Computed values

r2SCAN+rVV10 gives a full inhibitor layer of butanethiol (bound by BuSH → C4H9S* + ½ H2) on (0001) face of ruthenium with atomic oxygen adsorbed in one of every four hcp hollows (2×2 periodicity) (inhibitor coverage 5.7 nm⁻² (molecules), 1.76 nm² cell) a mean sulfur-ruthenium bond length to the surface of 2.44 Å, a mean Q_Bader of a molecule's largest adsorbed fragment of -0.23 e and a change in surface dipole moment per simulation cell from the uninhibited surface (positive when its positive end faces outward) of 1.99 e Å.